{"formula": "gaseous FeBr2(CO)", "case": "name: dibromo(carbonyl)iron", "xc": "ωB97X-D3(BJ)", "Fe-Br distance (center to ligand) [Å]": 2.301, "Fe-C distance [Å]": 2.155, "Br-Fe-Br angle [degrees]": 153, "Br-Fe-C angle [degrees]": 103}